DFT results

## tetragonal Sc₂AsPO₈ (I-4m2, No. 119)
DFT (LDA) results
harmonic average of the effective mass of holes over crystal directions: 2.743 mₑ
excess enthalpy over a mechanical mixture of I41/amd ScPO₄ and I41/amd ScAsO₄: 6.244 meV per atom

## rhombohedral InGaZnO₄ (R3m, No. 160), neutral missing In atom, 28-atom cell, chemical potentials of the pure elements
DFT-PBEsol results
formation energy E_f: 8.74 eV

## Pt3SSe5 (P3m1), Cl substituting for Se (site 4 of 5), 20% Cl
DFT (LDA) results
density of states N(E) averaged over approximately E_F ± 0.4 eV: 0.441 states/eV per atom

## wurtzite ZnS(10-10) slab (P6₃mc, No. 186), t_film = 13.0 Å
DFT (LDA) results
ionization potential (IP): 6.08 eV
expt.: ZnS (phase not stated): ionisation energy 7.5 eV (photothreshold)